DFT results

TaZr₂CN (C2) by DFT-r2SCAN -> mean bond length between the Ta site and its 4 nearest neighbours 2.204 Å
Ta4GeSn3 (Cm) by DFT-r2SCAN -> mean bond length between the Ta site and its 4 nearest neighbours 2.886 Å